Simulation summary

At the WC level, Li₂LaBiS₄ (C2/m) shows a theoretical band gap of 1.8 eV.
According to r²SCAN, ZnVO₃ (Cmcm) has a largest spin moment on one atom of 1.031 μB.
At the PBE+D3(BJ) level, a freestanding sheet of AsScS₃ shows an electron affinity of 4.9 eV.
At the PBEsol0 level, InGa5As6 (P3m1) (-3% uniaxial strain along [0001]) shows a theoretical smallest direct gap of 1.469 eV.